Computed values

Formula & Space group & Method & Remark & Result \\
\hline
Ca2SnSe2S & Imm2 & r²SCAN & - & harmonic mean of the directional hole effective masses 0.261 m₀ \\
MgSbS2Cl & C2/m & GGA-PBEsol & - & harmonic mean of the directional hole effective masses 1.528 m₀; GH 24.19 GPa; VRH-averaged elastic modulus E 59.78 GPa; maximum zone-centre vibrational frequency of the computational cell 349.1 cm^-1; Poisson's ratio from the Hill-averaged bulk and shear moduli 0.235; longitudinal sound velocity vl (polycrystalline) 4.334 km s⁻¹ \\
AgCuCdGeS4 & I-4 & r²SCAN & - & harmonic mean of the directional hole effective masses 0.372 m₀; maximum zone-centre vibrational frequency of the computational cell 366.4 cm^-1 \\
BaAu2SiTe3Se & Cm & GGA-PBEsol & doubtful & harmonic mean of the directional hole effective masses 0.463 m₀ \\
SnHg4Se5 & I-4 & AM05 & - & harmonic mean of the directional hole effective masses 2.074 m₀ \\
SrHfF6 & R-3m & MS0 & doubtful & harmonic mean of the directional hole effective masses 2.944 m₀ \\
RaP2O6 & P-31m & GGA-PBEsol & doubtful & harmonic mean of the directional hole effective masses 2.443 m₀ \\
AlAsO4 & Cmcm & v2-sregTM & doubtful & harmonic mean of the directional hole effective masses 2.820 m₀ \\
FrCs2K3Br6 & C2/m & r2SCAN+rVV10 & - & harmonic mean of the directional hole effective masses 1.459 m₀; energy of mixing ΔE_mix (reference states: FrKBr2 and CsKBr2, both in space group R-3m) 0.524 meV per atom \\
Hf2PtS3Se3 & P3m1 & vdW-DF3-opt2 & doubtful: the gap is so narrow that the bands may be inverted & harmonic mean of the directional hole effective masses 0.257 m₀ \\
AgHg2InS4 & I-42m & r2SCAN+SOC & doubtful: the gap is so narrow that the bands may be inverted & harmonic mean of the directional hole effective masses 0.126 m₀ \\
CsPbInCl6 & P312 & PBEsol+D3(BJ) & doubtful & harmonic mean of the directional hole effective masses 6.979 m₀ \\